Simulation summary

β-lanthanum scandium borate (R32) by HSE06 hybrid DFT => calculated minimum direct energy gap 6.48 eV, calculated band gap with SOC 6.33 eV
RbMgRuCl6 (P312) by HSE06 hybrid DFT => calculated minimum direct energy gap 2.18 eV
Cs3RbZn2Cl8 (cesium rubidium zinc chloride) (P-3m1) by HSE06 hybrid DFT => calculated minimum direct energy gap 6.07 eV, calculated band gap with SOC 6.03 eV
Li5PaSe5 (lithium protactinium selenide) (C2/m) by HSE06 hybrid DFT => calculated minimum direct energy gap 2.46 eV, calculated band gap with SOC 2.21 eV, calculated minimum vertical band gap in the presence of SOC 2.21 eV
FrRb5F6 (francium rubidium fluoride) (C2/m) by HSE06 hybrid DFT => calculated minimum direct energy gap 7.19 eV, calculated band gap with SOC 6.99 eV, calculated minimum vertical band gap in the presence of SOC 6.99 eV
C13H9FO3 (P-1) by r2SCAN+rVV10 => calculated minimum direct energy gap 3.34 eV
BaTaF7 (barium tantalum fluoride) (Pa-3) by HSE06 hybrid DFT => calculated minimum direct energy gap 8.11 eV, calculated band gap with SOC 8.06 eV, calculated minimum vertical band gap in the presence of SOC 8.06 eV
AuSiAs (R3m) by HSE06 hybrid DFT => calculated minimum direct energy gap 1.97 eV, calculated band gap with SOC 1.11 eV, calculated minimum vertical band gap in the presence of SOC 1.75 eV
TaAu3Po4 (P-43m) by HSE06 hybrid DFT => calculated minimum direct energy gap 1.21 eV, calculated band gap with SOC 0.70 eV, calculated minimum vertical band gap in the presence of SOC 1.21 eV
LiPuF6 (lithium plutonium fluoride) (R-3) by HSE06 hybrid DFT => calculated minimum direct energy gap 3.75 eV
PmMo3(BO3)4 (R32) by HSE06 hybrid DFT (remark: 4f levels left out) => calculated minimum direct energy gap 3.99 eV
RbMnVO4 (rubidium manganese vanadium oxide) (P6_3) by HSE06 hybrid DFT => calculated minimum direct energy gap 3.77 eV
PbHoCuSe3 (Pnma) by HSE06 hybrid DFT (remark: 4f levels left out) => calculated minimum direct energy gap 2.15 eV
Sr2BiScO6 (strontium bismuth scandium oxide) (R-3) by HSE06 hybrid DFT => calculated minimum direct energy gap 3.79 eV, calculated band gap with SOC 3.81 eV, calculated minimum vertical band gap in the presence of SOC 3.83 eV
Sr5(BO3)3F (Pnma) by r2SCAN meta-GGA => calculated minimum direct energy gap 4.88 eV
MnZrSnO6 (P42nm) by r2SCAN+U => calculated minimum direct energy gap 1.59 eV, calculated band gap with SOC 1.59 eV
Ag2S (P4/nmm) by r2SCAN+rVV10 => calculated minimum direct energy gap 1.55 eV; vs experimental value: Ag2S (monoclinic, P21/c): band gap = 1.0 eV
Cs2NpO4(O2) (Immm) by r2SCAN meta-GGA => calculated minimum direct energy gap 1.01 eV, calculated band gap with SOC 0.88 eV
manganese(II) thiocyanate (C2/m) by HSE06 hybrid DFT => calculated minimum direct energy gap 3.91 eV
ordered Na0.5Li1.5Si3 (Pnma) by r2SCAN meta-GGA => calculated minimum direct energy gap 0.42 eV
CuInZrS3 (copper indium zirconium sulfide) (P2_1/m) by r2SCAN meta-GGA => calculated minimum direct energy gap 0.69 eV
ordered Sr0.5Ca0.5H2 (Pnma) by HSE06 hybrid DFT => calculated minimum direct energy gap 4.43 eV, calculated band gap with SOC 4.06 eV
RbLi2F3 (rubidium lithium fluoride) (I4/mmm) by HSE06 hybrid DFT => calculated minimum direct energy gap 9.66 eV, calculated band gap with SOC 9.48 eV
KBaOsO4 (potassium barium osmium oxide) (I4mm) by HSE06 hybrid DFT => calculated minimum direct energy gap 2.26 eV
ponomarevite (K4Cu4OCl10) by HSE06 hybrid DFT => calculated minimum direct energy gap 3.04 eV
lithium lanthanum orthosilicate (P2_1/c) by HSE06 hybrid DFT => calculated minimum direct energy gap 6.37 eV, calculated band gap with SOC 6.37 eV
PdTiSe2 (palladium titanium selenide) (P2_1/c) by HSE06 hybrid DFT => calculated minimum direct energy gap 0.46 eV, calculated band gap with SOC 0.46 eV, calculated minimum vertical band gap in the presence of SOC 0.46 eV
BeGaVO4 (beryllium gallium vanadium oxide) (Cmcm) by HSE06 hybrid DFT => calculated minimum direct energy gap 3.49 eV
KTl2MnBr6 (potassium thallium manganese bromide) (P-1) by HSE06 hybrid DFT => calculated minimum direct energy gap 1.04 eV, calculated band gap with SOC 0.92 eV
Cs2ZnPo2 (Ibam) by HSE06 hybrid DFT => calculated minimum direct energy gap 2.22 eV, calculated band gap with SOC 1.48 eV, calculated minimum vertical band gap in the presence of SOC 1.48 eV
Ag8TiSe6 (Pmn21) by r2SCAN meta-GGA => calculated minimum direct energy gap 0.87 eV
LiSbSiO5 (C2/c) by HSE06 hybrid DFT => calculated minimum direct energy gap 5.03 eV, calculated band gap with SOC 4.83 eV, calculated minimum vertical band gap in the presence of SOC 5.03 eV